First-principles data

Within r2SCAN+SOC, HfCuIn in P63mc, hexagonal is found to have an E_form of -0.22 eV atom⁻¹.
W4Se3STe4 in Cm was studied in PET-OMAD-S+D3(BJ) (machine-learned potential), where its E_form equals -0.34 eV atom⁻¹.